Calculated properties

1. CaLuPt2 in Pm-3m, no. 221: r²SCAN theoretical bandgap 0.0 eV
2. CaCu2 in Imma, no. 74: r²SCAN theoretical bandgap 0.0 eV
3. MgZnO2 in C2/m: HSE06 theoretical bandgap 4.0 eV; vs expt.: Mg0.5Zn0.5O (alloy): band gap 4.5 eV (film, metastable solid solution)
4. RhInSn in F-43m, no. 216: r²SCAN theoretical bandgap 0.0 eV